[LAK on r2SCAN geometries] 3C-SiC:Se (F-43m, [Se] = 3.0×10²¹ cm⁻³, 6.25% of C sites), periodic array of neutral dopants, at the undoped r2SCAN lattice, no spin-orbit coupling (remark: the same calculation in HSE06 missed its lab check): m*_opt (undoped host, rigid bands, same electron concentration) = 0.470 m0, ħω_p (unscreened, undoped host in the RBA, equal electron density) = 4.21 eV
[TASK on r2SCAN geometries] P-4m2 phase of GaAlAs₂ with beryllium substituted for 3.12% of its gallium atoms (3.4×10²⁰ dopants per cm³), ordered alloy, periodic array of neutral dopants, at the undoped r2SCAN lattice, no spin-orbit coupling (remark: the same calculation in HSE06 missed its lab check): rigid-band optical mass of the undoped host at the same hole density = 0.464 m0, bare plasma frequency ωp of the pristine host under rigid-band p-type doping to the same carrier density = 1.01 eV
[HSE06 on r2SCAN+rVV10 geometries] HfS₂ (P-3m1) with N replacing 5.56% of the S atoms, i.e. 1.7×10²¹ N atoms per cm³, bulk layered crystal, periodic array of neutral dopants, at the undoped r2SCAN+rVV10 lattice, no spin-orbit coupling (remark: this method missed its lab check): rigid-band optical mass of the undoped host at the same hole density = 0.817 m0, bare plasma frequency ωp of the pristine host under rigid-band p-type doping to the same carrier density = 1.67 eV
[DFT (r2SCAN)] cubic BN (F-43m) with Mg on 6.25% of the B sites (5.3×10²¹ cm⁻³), periodic array of neutral dopants, at the undoped r2SCAN lattice, no spin-orbit coupling (remark: the same calculation in HSE06 missed its lab check): rigid-band optical mass of the undoped host at the same hole density = 0.758 m0, bare plasma frequency ωp of the pristine host under rigid-band p-type doping to the same carrier density = 3.11 eV
[r2SCAN on r2SCAN+rVV10 geometries] 2H-MoTe₂ (P63/mmc) substitutionally doped with vanadium to 4.1×10²⁰ cm⁻³ (3.12% of the molybdenum sites), bulk layered crystal, periodic array of neutral dopants, at the undoped r2SCAN+rVV10 lattice, no spin-orbit coupling (remark: the same calculation in HSE06 missed its lab check; the sampled k-points may miss some valleys): m*_opt (undoped host + jellium, same hole concentration) = 1.33 m0, unscreened free-carrier plasma energy of the dopant-free host under p-type jellium doping to the same carrier concentration = 0.647 eV
[TASK on r2SCAN geometries] InAlP₂ (P-4m2) with 6.25% Se substitution for P (1.4×10²¹ cm⁻³), ordered alloy, periodic array of neutral dopants, at the undoped r2SCAN lattice, no spin-orbit coupling (remark: the same calculation in HSE06 missed its lab check): m*_opt (undoped host, rigid bands, same electron concentration) = 0.455 m0, ħω_p (unscreened, undoped host in the RBA, equal electron density) = 2.03 eV
[DFT (r2SCAN)] SiGe (F-43m) with Zn on 1.56% of the Si sites (3.7×10²⁰ cm⁻³), ordered alloy, periodic array of neutral dopants, at the undoped r2SCAN lattice, no spin-orbit coupling (remark: the same calculation in HSE06 missed its lab check): rigid-band optical mass of the undoped host at the same hole density = 0.317 m0, bare plasma frequency ωp of the pristine host under rigid-band p-type doping to the same carrier density = 1.78 eV
[LAK on r2SCAN+rVV10 geometries] 2H-MoSe₂ (P63/mmc) substitutionally doped with bromine to 6.7×10²⁰ cm⁻³ (2.08% of the selenium sites), bulk layered crystal, periodic array of neutral dopants, at the undoped r2SCAN+rVV10 lattice, no spin-orbit coupling (remark: the same calculation in HSE06 missed its lab check; the sampled k-points may miss some valleys): electron effective mass from the plasma frequency (undoped host in jellium, same n) = 0.679 m0, Drude plasma frequency of the pristine host with the same electron concentration and a uniform compensating background = 1.17 eV
[DFT (r2SCAN)] tantalum-doped cubic SrTiO₃ (space group Pm-3m), 12.5% Ti-site substitution, 2.1×10²¹ cm⁻³, periodic array of neutral dopants, at the undoped r2SCAN lattice, no spin-orbit coupling (remark: the same calculation in HSE06 missed its lab check; forms that distort the whole host were lower): m*_opt (undoped host, rigid bands, same electron concentration) = 0.783 m0, ħω_p (unscreened, undoped host in the RBA, equal electron density) = 1.92 eV
[DFT (r2SCAN)] AlP (F-43m) with Cd on 6.25% of the Al sites (1.5×10²¹ cm⁻³), periodic array of neutral dopants, at the undoped r2SCAN lattice, no spin-orbit coupling (remark: the same calculation in HSE06 missed its lab check): rigid-band optical mass of the undoped host at the same hole density = 0.666 m0, bare plasma frequency ωp of the pristine host under rigid-band p-type doping to the same carrier density = 1.77 eV
[HSE06 on r2SCAN geometries] BAs (F-43m) with Mg on 1.56% of the B sites (5.7×10²⁰ cm⁻³), periodic array of neutral dopants, at the undoped r2SCAN lattice, no spin-orbit coupling (remark: this method missed its lab check): rigid-band optical mass of the undoped host at the same hole density = 0.334 m0, bare plasma frequency ωp of the pristine host under rigid-band p-type doping to the same carrier density = 1.53 eV
[LAK on r2SCAN geometries] P-4m2 phase of Si₃Ge with antimony substituted for 1.04% of its silicon atoms (3.8×10²⁰ dopants per cm³), ordered alloy, periodic array of neutral dopants, site beside 2 Si and 2 Ge, at the undoped r2SCAN lattice, site symmetry mm2, no spin-orbit coupling (remark: the same calculation in HSE06 missed its lab check; another form is close in energy, and other methods may prefer it): m*_opt (undoped host, rigid bands, same electron concentration) = 0.440 m0, ħω_p (unscreened, undoped host in the RBA, equal electron density) = 1.09 eV